Compound	Space group	System	Theory	Surface energy per unit area [J m-2]
Mg5Pd3	I4/mcm	(001) surface	r2SCAN+rVV10	1.1